Pt2In3 (space group P-3m1, No. 164), (0001) face / learned potential, on a structure that it relaxed and DFT didn't / adsorption energy E_ads of COOH (structure optimized and energy computed with a machine-learning interatomic potential) -0.65 eV / adsorption energy E_ads of HCOO (structure optimized and energy computed with a machine-learning interatomic potential) -0.79 eV / adsorption energy difference E_ads(COOH) − E_ads(HCOO) from MLIP relaxations 0.14 eV